Ru(0001) (clean surface), reaction NiCp2 → C10H9Ni* + H* (by C-H scission; NiCp2 = bis(cyclopentadienyl)nickel), 1.01 nm² surface unit cell, gas-phase pressure of 10 Pa
functional: transition-state theory on rev-vdW-DF2//r2SCAN+rVV10
remark: this method missed its lab check on sticking probabilities; assumes that the H is carried off; crowded by its periodic images; the adsorbed molecule has a nearly broken bond
log10(r$_{net}$ / s⁻¹) per site at 150 °C, competing reactions neglected: 4.3
log10(r$_{net}$ / s⁻¹) per site at 250 °C, competing reactions neglected: 4.2
log10(r$_{net}$ / s⁻¹) per site at 350 °C, competing reactions neglected: 4.2
log10(r$_{net}$ / s⁻¹) per site at 450 °C, competing reactions neglected: 4.2

sinoite (disilicon dinitride oxide), Ni-for-Si substitution (Ni$_{\mathrm{Si}}$)
functional: r2SCAN with HSE06 band edges
remark: a further charge may be stable; this method missed its lab check
highest stable charge q: 1 e

amorphous 1:1:4 indium-gallium-zinc oxide, O atom (bonded to 3 Zn at 1.87 to 1.96 Å), pristine, quenched model 2
functional: r2SCAN with semicore states
remark: such values missed their lab check; a learned potential made the glass
¹⁷O QCC (C_Q): 3.21 MHz

one Cd atom on a freestanding ML h-BN membrane with a double-vacancy (DV) defect, transition state for permeation through the layer
functional: r2SCAN+rVV10
energy cost of deforming the sheet: 1.38 eV

the reaction HF* → F* + H* on Si-terminated hexagonal MoSi2(10-11)
functional: r2SCAN+rVV10//rev-vdW-DF2
remark: the same calculation in rev-vdW-DF2 missed its lab check
E$_a$ from the adsorbed reactant: 0.33 eV
energy of the activated complex relative to the reactant in the gas phase: 0.07 eV

amorphous In-Ga-O with In:Ga = 1:5, O atom (bonded to 3 Ga; 3.02 Å from the defect) at interstitial H (charge -1; as H on metal; nearest metals Ga at 1.7 Å, In at 2.0 Å, Ga at 3.1 Å, Ga at 3.2 Å and Ga at 3.2 Å)
functional: r²SCAN
remark: such values missed their lab check; a learned potential made the glass; usually not the lowest form at this charge; includes a lasting rearrangement of the glass
¹⁷O QCC (C_Q): 5.14 MHz
η (EFG): 0.64

monoclinic hafnium(IV) oxide [P2$_1$/c], H-O pair (H$_{\mathrm{i}}$–O$_{\mathrm{i}}$), charge 0, spin 1/2, about C1 symmetry, nucleus: Hf with 7 O at 2.04 to 2.24 Å, 4.32 Å from the atom with the most spin
functional: r2SCAN on HSE06 geometries
remark: this charge is never the stable one
spin density integrated over the atom's Voronoi cell: 0.003 electrons

single lead adatom on an unsupported perfect monolayer of h-BN, as-landed position, N$_{sheet}$ = 72 with PBC
functional: HSE06+rVV10 on r2SCAN+rVV10 geometries
HOMO energy referenced to vacuum at the atom-bearing face: -4.13 eV
ε$_{LUMO}$ relative to E$_{vac}$ on the atom's side: -2.31 eV

charge-compensated Y/Sc co-doped polar orthorhombic Hf$_{0.5}$Zr$_{0.5}$O$_2$ (Pca2_1) with Y on 6.25% and Sc on 6.25% of cation sites and vacancies on 3.12% of O sites, σ = 0, Hf$_{14}$Zr$_{14}$Y$_2$Sc$_2$O$_{62}$ SQS (one configuration), lowest path found for P reversal of 32 f.u., no constraint on the path
functional: r²SCAN
remark: not checked against measurements; the polar phase is strongly distorted; its saddle is one of uniform reversal
barrier height for polarization switching: 18.3 meV per formula unit

Cu(111) (clean surface), reaction C4H9S* → C4H8 + SH* at a full inhibitor layer of butanethiol (bound by BuSH → C4H9S* + ½ H2; 6.1 per nm²), A = 1.48 nm² per cell
functional: r2SCAN+rVV10
remark: its electronic state is in doubt
Bader charge of the reacting S atom at the transition state: -0.69 e
Bader charge of the reacting H atom at the transition state: 0.16 e

amorphous In-Zn-O with In:Zn = 1:3, O atom (bonded to 1 In and 2 Zn at 1.87 to 2.08 Å), pristine, quenched model 4
functional: LAK on r2SCAN geometries
remark: such values missed their lab check; a learned potential made the glass
¹⁷O QCC (C_Q): 3.37 MHz

the Σ83 (119)[1-10] symmetric tilt grain boundary in diamond-cubic C
functional: PBEsol
remark: not checked against measurements; a lower structure may exist; may not be converged
work of separation (W$_{sep}$): 7.39 J m-2

HfZrO$_4$ (hafnium zirconate) [Pc], migration of the Ca interstitial, an ordered alloy, path: the lowest for long-range travel along one line, charge +2
functional: HSE06
remark: depends on the cell's size; a rival form or path lies close; not checked against measurements
lowest principal value of the migration dipole tensor, P$_{saddle}$ − ⟨P$_{ground}$⟩ with the ground state averaged over its orientations (positive when it dilates the lattice): -3.6 eV
intermediate principal value of the saddle-point elastic dipole tensor relative to the orientation-averaged ground state (positive = expansive): -1.3 eV
highest principal value of the activation elastic dipole tensor (saddle point minus orientation-averaged ground state, positive for expansion): 14.8 eV

α-cristobalite SiO$_2$(101) with a single-silanol density of 4.9 nm⁻², band of the torsion of OH bonded to Si (one mode per cell) at the reacting site after the step O-H* + Mo(NtBu)2(NMe2)2 → O-Mo(NtBu)2(NMe2)* + HNMe2, in-plane cell area of 1.6 nm²
functional: r2SCAN+rVV10
remark: such values missed their lab check in r2SCAN+rVV10; the product may have lower forms
harmonic normal-mode frequency: 863 cm^-1
ω$_{harm}$ (D in place of H): 620 cm^-1

dissociation step *CHCHCCCHC → *CHCHC + *CCHC on the (211) facet of Ir
functional: optB88-vdW//rev-vdW-DF2
remark: the same calculation in rev-vdW-DF2 missed its lab check
E$_a$ from the adsorbed reactant: 1.34 eV

an adatom of Se on free-standing monolayer 2H-WSe2
functional: r2SCAN+rVV10
remark: not checked against measurements
charge-neutral formation energy relative to the elemental solid of Se: 1.44 eV
formation energy in charge state 0 with the chemical potentials at the W-rich limit: 2.25 eV
formation energy in charge state 0 with the chemical potentials at the Se-rich limit: 1.44 eV

ZnInGaO$_4$ (IGZO) [R3m], Rh-for-Ga substitution (Rh$_{\mathrm{Ga}}$)
functional: DD-RSH-CAM
shortest Rh–O bond length, q = +2: 1.84 Å
Rh off-site displacement, q = +2: 0.01 Å
shortest Rh–O bond length, q = +1: 1.91 Å
Rh off-site displacement, q = +1: 0.07 Å
shortest Rh–O bond length, q = 0: 1.97 Å
Rh off-site displacement, q = 0: 0.03 Å

an isolated pair of neutral Li and Lu atoms, lowest electronic state found, classical scattering by the repulsive part of the potential, by centre-of-mass energy
functional: scalar-relativistic r2SCAN
remark: not checked against measurements
momentum transfer cross-section σ$_{mt}$ at a collision energy of 100 eV: 2.13 Å²
momentum transfer cross-section σ$_{mt}$ at a collision energy of 300 eV: 1.11 Å²
momentum transfer cross-section σ$_{mt}$ at a collision energy of 1000 eV: 0.501 Å²
momentum transfer cross-section σ$_{mt}$ at a collision energy of 3000 eV: 0.213 Å²

hydrogenated amorphous carbon (a-C:H, 36 at.% H, C$_{96}$H$_{54}$ cell), one Xe atom, passing through the 21-membered carbon ring at one cell's bottleneck, centered 1.62 Å from the nearest atom of the glass before gas insertion, closest approach Xe to H 2.14 Å
functional: r2SCAN+rVV10
remark: the glass is a bond-switching model
jump distance: 3.6 Å
max net atomic shift over the hop (glass atoms only): 1.0 Å
ΔE‡ for that one hop from the shallower to the deeper site (coarser settings): 1.23 eV
E$_{TS}$ − E(deeper site) for that single hop at coarser settings: 3.05 eV

2H-WS2 [P63/mmc], Ni on W's site
functional: G0W0 from r2SCAN + r2SCAN+rVV10 relaxation energies
remark: less sure for a partly filled d or f shell; a lower state may be missing; not converged with the cell's size; not checked against measurements
E(0/−) - E$_{VBM}$: 0.63 eV

SiI$_3$N(C(CH$_3$)(NCH$_3$))(CH$_3$) adsorbed on Co/Si-terminated CoSi(100)
functional: rev-vdW-DF2
remark: this method missed its lab check; a lower, chelated state may have been missed; some starts fell apart, so it may be short-lived
adsorption energy ΔE$_{ads}$ (exothermic negative): -2.00 eV
ΔE$_f$ (references: CH$_4$(g), NH$_3$(g), SiH$_4$(g), HI(g), H$_2$(g)): -0.17 eV

4H-carborundum, vacancy-H pair (V$_{\mathrm{Si}}$–H$_{\mathrm{i}}$), 4H polytype, charge -1, spin 1, on the hexagonal site of Si, about C3v symmetry, nucleus: C with 4 Si at 1.88 to 1.90 Å, 2.97 Å from the atom with the most spin, mean of 6 alike
functional: DD-PBE0 on HSE06 geometries
¹³C isotropic hyperfine parameter a$_{iso}$: 6.01 MHz
¹³C anisotropic hyperfine parameter b (A∥ = a + 2b): 2.11 MHz
spin density integrated over the atom's Voronoi cell: 0.037 electrons

Ru adatom on a free-standing 1H-WSe$_2$ monolayer with a nearest-neighbour Se divacancy in the top layer
functional: HSE06+rVV10 on r2SCAN+rVV10 geometries
remark: the same calculation in r2SCAN+rVV10 missed its lab check
depth of the deepest binding site below the free-atom energy (positive if bound): 4.99 eV
E$_{TS}$ − E$_{free}$ atom for penetration through the sheet: -1.23 eV
lowest-energy-site energy with respect to an adatom on the pristine monolayer: -3.05 eV
energy relative to an adatom on the pristine sheet at the transition state for passing through: 0.71 eV

C$_4$RuSc$_3$ [C2/m], r2SCAN-optimized geometry with lattice parameters b < c < a
functional: r2SCAN+SOC
resistivity-mean free path product ρλ in the constant-λ approximation (from the orientationally averaged conductivity): 29.2 ×10⁻¹⁶ Ω m²